DFT results

compound	space group	case	functional	remark	result
MoReS4	C2/m, no. 12	-	DFT (LDA)	-	DOS near EF (about ±0.4 eV) 0.453 states/eV per atom
ZrTaC2	R-3m	(11-20) surface, 9.6 Å film	DFT (LDA)	doubtful: it includes the strain energy of another functional's geometry	specific surface energy 3.9 J/m2